{"compound": "O-site F dopant in amorphous InGaZnO (In/Ga/Zn = 2/1/3)", "system": "average over sites", "method": "DD-PBE0 + transition-state theory with r2SCAN prefactors", "remark": "a learned potential made the glass; not checked against measurements; a lower hop is often missed; one hop doesn't show how mobile it is", "log₁₀(k/s⁻¹) for the lowest-barrier F hop to another site, q = +1, 100 °C": -12.9, "log₁₀(k/s⁻¹) for the lowest-barrier F hop to another site, q = +1, 250 °C": -5.6, "log₁₀(k/s⁻¹) for the lowest-barrier F hop to another site, q = +1, 400 °C": -1.6}
{"compound": "hydrogen interstitial (H_i) in a-In-Si-Zn-O with In:Si:Zn = 3:1:2", "system": "average over sites", "method": "HISS + transition-state theory with r2SCAN prefactors", "remark": "a learned potential made the glass; not checked against measurements; in r2SCAN it would probably ionise first at some sites; a larger cell would probably lower r2SCAN's barrier at some sites", "log10 of the rate in Hz at 100 °C for the lowest-barrier hop that takes H off a metal and into a hydroxyl, charge -1": -2.5, "log10 of the rate in Hz at 250 °C for the lowest-barrier hop that takes H off a metal and into a hydroxyl, charge -1": 2.0, "log10 of the rate in Hz at 400 °C for the lowest-barrier hop that takes H off a metal and into a hydroxyl, charge -1": 4.5}
{"compound": "chlorine interstitial (Cl_i) in a-In-Ga-Zn-O with In:Ga:Zn = 4:2:3", "system": "average over sites", "method": "r2SCAN + transition-state theory", "remark": "a learned potential made the glass; not checked against measurements; a lower hop is often missed; one hop doesn't show how mobile it is", "log₁₀(k/s⁻¹) for the lowest-barrier Cl hop to another site, q = -1, 100 °C": -2.3, "log₁₀(k/s⁻¹) for the lowest-barrier Cl hop to another site, q = -1, 250 °C": 2.0, "log₁₀(k/s⁻¹) for the lowest-barrier Cl hop to another site, q = -1, 400 °C": 4.4}
{"compound": "an O vacancy in amorphous In-Sn-Zn oxide (In:Sn:Zn = 3:1:2)", "system": "mean over sites", "method": "DD-PBE0 + transition-state theory with r2SCAN prefactors", "remark": "a learned potential made the glass; not checked against measurements", "log10 rate constant (s⁻¹) at 100 °C for the lowest-barrier vacancy migration step, q = +2": 4.1}
{"compound": "a-In-Ga-O (In:Ga = 2:1) containing an O_i defect", "system": "average over sites", "method": "HISS + transition-state theory with r2SCAN prefactors", "remark": "a learned potential made the glass; not checked against measurements; it may sooner change its charge at most sites; a lower hop is often missed", "log₁₀(k/s⁻¹) for lowest-barrier transfer of the O–O bond to a new O pair, q = 0, 100 °C": -10.0, "log₁₀(k/s⁻¹) for lowest-barrier transfer of the O–O bond to a new O pair, q = 0, 250 °C": -3.3, "log₁₀(k/s⁻¹) for lowest-barrier transfer of the O–O bond to a new O pair, q = 0, 400 °C": 0.3}
{"compound": "H_i in amorphous In2O3", "system": "average over sites", "method": "HSE06 + transition-state theory with r2SCAN prefactors", "remark": "a learned potential made the glass; not checked against measurements; in r2SCAN it would probably ionise first at some sites; a larger cell would probably lower r2SCAN's barrier at some sites", "log10 rate constant (s⁻¹) at 100 °C for M–H → M′–H transfer over the lowest barrier, q = -1": 3.4, "log10 rate constant (s⁻¹) at 250 °C for M–H → M′–H transfer over the lowest barrier, q = -1": 6.2, "log10 rate constant (s⁻¹) at 400 °C for M–H → M′–H transfer over the lowest barrier, q = -1": 7.7}
{"compound": "one H sitting in an O vacancy of amorphous Ga-Sn oxide having Ga:Sn = 1:1", "system": "average over sites", "method": "r2SCAN + transition-state theory", "remark": "a learned potential made the glass; not checked against measurements", "log10 of the rate in Hz at 100 °C for the lowest-barrier hop that takes H off a metal and into a hydroxyl, charge +1": -0.9, "log10 of the rate in Hz at 250 °C for the lowest-barrier hop that takes H off a metal and into a hydroxyl, charge +1": 3.0, "log10 of the rate in Hz at 400 °C for the lowest-barrier hop that takes H off a metal and into a hydroxyl, charge +1": 5.2}
{"compound": "oxygen interstitial (O_i) in a-In-Ga-Zn-O with In:Ga:Zn = 1:3:2", "system": "average over sites", "method": "HSE06 (relaxed in HSE06) + transition-state theory with r2SCAN prefactors", "remark": "a learned potential made the glass; not checked against measurements; it may sooner change its charge at most sites; a lower hop is often missed", "log₁₀(k/s⁻¹) for lowest-barrier transfer of the O–O bond to a new O pair, q = 0, 100 °C": -6.3, "log₁₀(k/s⁻¹) for lowest-barrier transfer of the O–O bond to a new O pair, q = 0, 250 °C": -0.8, "log₁₀(k/s⁻¹) for lowest-barrier transfer of the O–O bond to a new O pair, q = 0, 400 °C": 2.3}
{"compound": "O-site vacancy in 5:1 In:Sn amorphous oxide (cation atomic ratio)", "system": "average over sites", "method": "DD-PBE0 + transition-state theory with r2SCAN prefactors", "remark": "a learned potential made the glass; not checked against measurements; only 5 of 24 sites gave a value; in r2SCAN it would probably ionise first at most sites; a larger cell would probably lower r2SCAN's barrier at most sites", "log10 rate constant (s⁻¹) at 100 °C for the lowest-barrier vacancy migration step, q = 0": -17.8, "log10 rate constant (s⁻¹) at 250 °C for the lowest-barrier vacancy migration step, q = 0": -8.8, "log10 rate constant (s⁻¹) at 400 °C for the lowest-barrier vacancy migration step, q = 0": -3.8}
{"compound": "an interstitial N2 molecule in amorphous In-Ga oxide (In:Ga = 1:2)", "system": "mean over sites beside voids", "method": "HISS + transition-state theory with r2SCAN prefactors", "remark": "a learned potential made the glass; not checked against measurements; a lower hop is often missed; one hop doesn't show how mobile it is", "log10 of the lowest-barrier hop rate per second for N2 migration, charge 0, at 100 °C": -11.7, "log10 of the lowest-barrier hop rate per second for N2 migration, charge 0, at 250 °C": -4.7, "log10 of the lowest-barrier hop rate per second for N2 migration, charge 0, at 400 °C": -0.8}
{"compound": "an interstitial O2 molecule in amorphous In-Ga-Zn oxide (In:Ga:Zn = 3:2:1)", "system": "mean over sites beside voids", "method": "DD-PBE0 + transition-state theory with r2SCAN prefactors", "remark": "a learned potential made the glass; not checked against measurements; it may sooner change its charge at most sites; a lower hop is often missed; one hop doesn't show how mobile it is", "log10 of the lowest-barrier hop rate per second for O2 migration, charge 0, at 100 °C": -14.0, "log10 of the lowest-barrier hop rate per second for O2 migration, charge 0, at 250 °C": -6.5, "log10 of the lowest-barrier hop rate per second for O2 migration, charge 0, at 400 °C": -2.4}
{"compound": "O-site vacancy in 1:1 Ga:Zn amorphous oxide (cation atomic ratio)", "system": "average over sites", "method": "HSE06 (relaxed in HSE06) + transition-state theory with r2SCAN prefactors", "remark": "a learned potential made the glass; not checked against measurements; leaves out hops that are too fast for the theory, which lowers the mean", "log10 rate constant (s⁻¹) at 250 °C for the lowest-barrier vacancy migration step, q = +2": 5.1, "log10 rate constant (s⁻¹) at 400 °C for the lowest-barrier vacancy migration step, q = +2": 6.8}
{"compound": "a-In-Zn-O (In:Zn = 1:3) containing an F_i defect", "system": "average over sites", "method": "DD-PBE0 + transition-state theory with r2SCAN prefactors", "remark": "a learned potential made the glass; not checked against measurements; a lower hop is often missed; one hop doesn't show how mobile it is", "log₁₀(k/s⁻¹) for the lowest-barrier F hop to another site, q = -1, 100 °C": 1.8, "log₁₀(k/s⁻¹) for the lowest-barrier F hop to another site, q = -1, 250 °C": 5.0, "log₁₀(k/s⁻¹) for the lowest-barrier F hop to another site, q = -1, 400 °C": 6.7}
{"compound": "interstitial H in amorphous In-Y oxide (In:Y = 5:1)", "system": "mean over sites", "method": "r2SCAN + transition-state theory", "remark": "a learned potential made the glass; not checked against measurements", "log10 proton hopping rate [s⁻¹], lowest-E_a jump to a neighboring O, charge +1, 100 °C": 4.9, "log10 proton hopping rate [s⁻¹], lowest-E_a jump to a neighboring O, charge +1, 250 °C": 7.2}
{"compound": "oxygen interstitial (O_i) in a-In-Ga-Zn-O with In:Ga:Zn = 4:1:1", "system": "average over sites", "method": "HSE06 + transition-state theory with r2SCAN prefactors", "remark": "a learned potential made the glass; not checked against measurements; it may sooner change its charge at most sites; a lower hop is often missed", "log₁₀(k/s⁻¹) for lowest-barrier transfer of the O–O bond to a new O pair, q = 0, 100 °C": -5.5, "log₁₀(k/s⁻¹) for lowest-barrier transfer of the O–O bond to a new O pair, q = 0, 250 °C": -0.2, "log₁₀(k/s⁻¹) for lowest-barrier transfer of the O–O bond to a new O pair, q = 0, 400 °C": 2.8}
{"compound": "a-In-Zn-O (In:Zn = 2:1) containing an H_i defect", "system": "average over sites", "method": "HSE06 (relaxed in HSE06) + transition-state theory with r2SCAN prefactors", "remark": "a learned potential made the glass; not checked against measurements; in r2SCAN it would probably ionise first at some sites; a larger cell would probably lower r2SCAN's barrier at some sites; leaves out hops that are too fast for the theory, which lowers the mean", "log10 rate constant (s⁻¹) at 100 °C for M–H → M′–H transfer over the lowest barrier, q = -1": 0.1}
{"compound": "one H sitting in an O vacancy of amorphous In-Hf oxide having In:Hf = 5:1", "system": "average over sites", "method": "HISS + transition-state theory with r2SCAN prefactors", "remark": "a learned potential made the glass; not checked against measurements; in r2SCAN it would probably ionise first at some sites", "log10 of the rate in Hz at 100 °C for the lowest-barrier hop that takes H off a metal and into a hydroxyl, charge +1": -5.2, "log10 of the rate in Hz at 250 °C for the lowest-barrier hop that takes H off a metal and into a hydroxyl, charge +1": -0.1, "log10 of the rate in Hz at 400 °C for the lowest-barrier hop that takes H off a metal and into a hydroxyl, charge +1": 2.9}
{"compound": "one H substituting for O in amorphous In-Ga-Zn oxide (In:Ga:Zn = 2:1:2)", "system": "average over sites", "method": "HSE06 + transition-state theory with r2SCAN prefactors", "remark": "a learned potential made the glass; not checked against measurements; in r2SCAN it would probably ionise first at some sites", "log10 of the rate in Hz at 100 °C for the lowest-barrier hop that takes H off a metal and into a hydroxyl, charge +1": -2.4, "log10 of the rate in Hz at 250 °C for the lowest-barrier hop that takes H off a metal and into a hydroxyl, charge +1": 2.0}
{"compound": "oxygen interstitial (O_i) in a-In-Ga-Zn-O with In:Ga:Zn = 3:1:2", "system": "average over sites", "method": "HISS + transition-state theory with r2SCAN prefactors", "remark": "a learned potential made the glass; not checked against measurements; it may sooner change its charge at most sites; a lower hop is often missed", "log₁₀(k/s⁻¹) for lowest-barrier transfer of the O–O bond to a new O pair, q = 0, 100 °C": -9.8, "log₁₀(k/s⁻¹) for lowest-barrier transfer of the O–O bond to a new O pair, q = 0, 250 °C": -3.2, "log₁₀(k/s⁻¹) for lowest-barrier transfer of the O–O bond to a new O pair, q = 0, 400 °C": 0.4}
{"compound": "H_i in amorphous Ga2O3", "system": "average over sites", "method": "HISS + transition-state theory with r2SCAN prefactors", "remark": "a learned potential made the glass; not checked against measurements; in r2SCAN it would probably ionise first at some sites", "log10 rate constant (s⁻¹) at 100 °C for M–H → M′–H transfer over the lowest barrier, q = -1": 0.2}
{"compound": "F_O defect in a-In-Zn-O (In/Zn = 5/1)", "system": "average over sites", "method": "r2SCAN + transition-state theory", "remark": "a learned potential made the glass; not checked against measurements; a lower hop is often missed; one hop doesn't show how mobile it is", "log₁₀(k/s⁻¹) for the lowest-barrier F hop to another site, q = +1, 100 °C": -8.3, "log₁₀(k/s⁻¹) for the lowest-barrier F hop to another site, q = +1, 250 °C": -2.3, "log₁₀(k/s⁻¹) for the lowest-barrier F hop to another site, q = +1, 400 °C": 1.0}
{"compound": "a-In-Sb-O (In:Sb = 5:1) containing an H_i defect", "system": "average over sites", "method": "r2SCAN + transition-state theory", "remark": "a learned potential made the glass; not checked against measurements; in r2SCAN it would probably ionise first at some sites", "log10 rate constant (s⁻¹) at 100 °C for M–H → M′–H transfer over the lowest barrier, q = -1": 5.8, "log10 rate constant (s⁻¹) at 250 °C for M–H → M′–H transfer over the lowest barrier, q = -1": 7.9, "log10 rate constant (s⁻¹) at 400 °C for M–H → M′–H transfer over the lowest barrier, q = -1": 9.0}
{"compound": "an O vacancy holding one H in amorphous Sn-Zn oxide (Sn:Zn = 2:1)", "system": "mean over sites", "method": "DD-PBE0 + transition-state theory with r2SCAN prefactors", "remark": "a learned potential made the glass; not checked against measurements; in r2SCAN it would probably ionise first at some sites", "log10 of the rate in Hz at 100 °C for the lowest-barrier hop that takes H off a metal and into a hydroxyl, charge +1": -0.7, "log10 of the rate in Hz at 250 °C for the lowest-barrier hop that takes H off a metal and into a hydroxyl, charge +1": 3.3, "log10 of the rate in Hz at 400 °C for the lowest-barrier hop that takes H off a metal and into a hydroxyl, charge +1": 5.5}
{"compound": "oxygen interstitial (O_i) in a-In-Ga-Zn-O with In:Ga:Zn = 5:1:3", "system": "average over sites", "method": "HSE06 (relaxed in HSE06) + transition-state theory with r2SCAN prefactors", "remark": "a learned potential made the glass; not checked against measurements; it may sooner change its charge at most sites; a lower hop is often missed", "log10 Γ for the lowest-barrier hop of the extra oxide ion, Γ in s⁻¹, q = -2, 100 °C": 0.6, "log10 Γ for the lowest-barrier hop of the extra oxide ion, Γ in s⁻¹, q = -2, 250 °C": 4.3, "log10 Γ for the lowest-barrier hop of the extra oxide ion, Γ in s⁻¹, q = -2, 400 °C": 6.4}